Simulation summary

Compound & Case & Functional & Remark & Ga 1s binding energy shift in the initial-state approximation, relative to the Ga mean in the pristine film [eV] & Initial-state gallium 1s core-electron binding energy minus that of the same atom without the defect [eV] \\
\hline
amorphous phase of In-Ga-Zn-O with 1:4:1 cation stoichiometry & Ga atom (with a share of the trapped electrons; neighbours O at 1.92, 1.96 and 1.98 Å; nearest metal In at 2.78 Å; 1.61 Å from the defect) at an O vacancy (charge 0; the missing O was bonded to 3 In and 1 Ga; nearest metals Ga at 1.6 Å, In at 1.8 Å, In at 2.6 Å, In at 2.7 Å and Ga at 3.2 Å) & r²SCAN & not checked against measurements; a learned potential made the glass; with the core hole its sign may differ & 0.50 & 0.19 \\
amorphous gallium zinc oxide with an atomic Ga:Zn ratio of 1:5 & Ga atom (bonded to 4 O; 3.60 Å from the defect) at an O vacancy (charge 0; the missing O was bonded to 2 Ga and 1 Zn; nearest metals Ga at 1.5 Å, Ga at 1.5 Å, Zn at 2.1 Å, Zn at 3.0 Å and Zn at 3.4 Å) & r²SCAN & not checked against measurements; a learned potential made the glass; with the core hole its sign may differ & 0.05 & -0.09 \\